According to r²SCAN, a configurationally random alloy of Ti0.762Ge0.238O2 (P42/mnm, No. 136) has a V/N of 10.2 Å³ per atom.